Simulation summary

Compound	Theory	Smallest cross-interface atomic separation [Å]	Interface dipole barrier [eV]
TiN(100) [Fm3̄m]/FeGa₃(101) [P4₂/mnm], lattice match 2	r2SCAN+rVV10	1.81	-1.34
RhSi(100) [P2₁3]/PrOI(001) [P4/nmm]	r2SCAN+rVV10	3.12	0.790
YB₁₂(100) [Fm3̄m]/ZnGa₂Se₄(100) [I4̄]	r2SCAN+rVV10	2.06	-1.93
PtCoO₂(0001) [R3̄m]/Ge₂Sb₂Te₅(0001) [P3̄m1], lattice match 2	r2SCAN+rVV10	2.50	1.01